DFT results

formula  space group  case  functional  electronic density of states near the Fermi level (within about 0.4 eV) [states/eV per atom]
Pt5Cu  P4/mmm, No. 123  neutral copper vacancy, cell size N_atoms = 24  HISS  0.904
palladium monotelluride  R-3m, No. 166  substitutional arsenic impurity at the tellurium site, site fraction 1/14  HSE06  0.407